Crystal; Symmetry; Method; Enthalpy of formation [eV atom⁻¹]
WRuIr2; #63; DFT (r2SCAN); -0.36